Calculations on a Zn atom (with a share of the trapped electrons; neighbours O at 1.89, 1.98 and 2.00 Å; nearest metal In at 2.68 Å; 2.27 Å from the defect) at an O vacancy holding one H (charge -1; as H on metal; the missing O was bonded to 1 In, 1 Ga and 2 Zn; nearest metals Ga at 2.0 Å, In at 2.1 Å, Zn at 2.3 Å, Zn at 2.4 Å and In at 3.6 Å) in amorphous InGaZnO4 with r2SCAN ΔSCF (remark: not checked against measurements; a learned potential made the glass; it may ionize in a larger cell; metals trap two of the electrons, and in HSE06 such forms are almost never as stable as charge +1; without the cell's charged background, about 0.2 eV higher per unit of positive charge) yield a Zn 2p XPS binding energy shift vs. the mean over Zn atoms in the defect-free film of -0.49 eV.